Calculated properties

transition-state theory on rev-vdW-DF2//r2SCAN+rVV10 gives MoOF4 adsorbed on amorphous SiO2 with 4.1 OH per nm² (1.45 nm² cell) (remark: not checked against measurements; one patch of a glass that a learned potential made; the slab has a lower form) a molecular desorption activation energy from the local Arrhenius slope at 250 °C of 0.76 eV, a log10 of the molecular desorption rate constant in s⁻¹ at 150 °C of 8.3, a log10 of the molecular desorption rate constant in s⁻¹ at 250 °C of 10.1, a log10 of the molecular desorption rate constant in s⁻¹ at 350 °C of 11.2 and a log10 of the molecular desorption rate constant in s⁻¹ at 450 °C of 12.1.